Formula  Theory  Energy of formation [eV/atom]
elpasolite BiBr₆Cs₂Na  HSEsol  -1.48